Ti3SnC in Pm-3m; LAK; N(E) within ~0.2 eV of EF 1.159 states/eV per atom
Hf8CN in Fm-3m; OFR2; formation energy -0.56 eV/atom
tetragonal Pt2Si, strained +3.6% in shear between [110] and [001]; r2SCAN meta-GGA; mean nearest-neighbour distance 2.446 Å; shortest center-to-vertex distance in the Pt coordination polyhedron 2.446 Å; largest Pt–ligand distance in the first coordination shell 2.983 Å
Nb3Mo3NiAl in Pmm2; PET-OMat-S (machine-learned potential); formation energy -0.11 eV/atom